Simulation summary

crystal	space group	case	method	typical dNN(Ru–Ru) [Å]	typical nearest-neighbor distance from Ru to Zr [Å]	typical nearest-neighbor distance from Ru to N [Å]	typical dNN(Zr–Zr) [Å]	typical nearest-neighbor distance from Zr to N [Å]	typical dNN(N–N) [Å]
ZrN	#225	randomly distributed substitutional Ru on Zr sites, 2.9 defects per 100 lattice sites, i.e. 6% of the Zr sublattice	PBEsol	4.91	3.08	2.20	3.17	2.25	3.17